Ca3Lu4O9 (R3, #146), electrons in the conduction band / HSE06 with spin–orbit coupling / thermoelectric power at 300 K and a carrier density of 1e+18 cm⁻³: -381 uV/K / thermoelectric power at 300 K and a carrier density of 1e+19 cm⁻³: -193 uV/K / thermoelectric power at 300 K and a carrier density of 1e+20 cm⁻³: -59 uV/K